Calculated properties

| Formula | Symmetry | Theory | Result |
|---|---|---|---|
| rhombohedral HgAl4As4S | R3m | r2SCAN | cell volume per atom 23 Å3/atom |
| cubic TiRu2Ge | Fm-3m | TM | density of states within about 0.2 eV of the Fermi energy 0.029 states/eV per atom |
| monoclinic Cu2ZnGeSe2S2 | C2 | r2SCAN | formation enthalpy -0.5 eV per atom |
| tetragonal Ge5C3 | I-42m | GFN1-xTB (tight binding) | C13 85.35 GPa; C33 196.1 GPa; C44 86.81 GPa; Poisson's ratio (Voigt–Reuss–Hill average) 0.252; Vickers hardness predicted by an empirical model 10.98 GPa; longitudinal wave speed cL in a polycrystal 6.332 km/s |